Computed values

With DFT (LDA), we obtain for a two-dimensional crystal of LiZnCl3 in Cmc2_1 (1L nanosheet) an ionization energy of 7.96 eV. With DFT-r2SCAN, we obtain for the V_Se⁰ defect (site 1 of 3) in a sheet of Hf3TiS5Se3 (36-site supercell) an ionization energy of 5.42 eV. Calculations on a two-dimensional crystal of Re2SSeTe2 in P-1 (1L nanosheet) with optB88-vdW yield an ionization energy of 5.15 eV. With DFT-HSE06, we obtain for a (110)-oriented surface of dizinc stannate (Zn2SnO4) in Cmmm (14.4 Å slab) an ionization energy of 7.29 eV. When Zn2SnO4 (Fd-3m) is measured, the ionisation energy is 7.94 eV.